Cs2(NH3)H2 (No. 8)
functional: DFT-r2SCAN
volume: 20.8 Å³ per atom

La2PtCuGe2 (P-6m2)
functional: DFT-r2SCAN
volume: 22.7 Å³ per atom